formula & space group & system & method & remark & E$_{form}$ [eV] \\
\hline
TiNb2Ru4Al & R-3m & neutral Ru vacancy (next to 3 Al, 4 Nb and 1 Ti), 32-atom cell, from the pure elements & HSE & doubtful: it includes the strain energy of another functional's geometry & 2.03 \\
ordered Mg$_{1.5}$Zn$_{0.5}$ScAu & P$\bar{4}$m2 & neutral antisite Zn on the Au sublattice (14-fold site), 32-atom cell, chemical potentials of the pure elements & GGA-PBEsol & - & 1.05 \\